According to DFT (r2SCAN), Sb6Te13 (P-3m1) (element: Te) has a mean Te 3d5/2 core-level shift due to screening of 0.15 eV.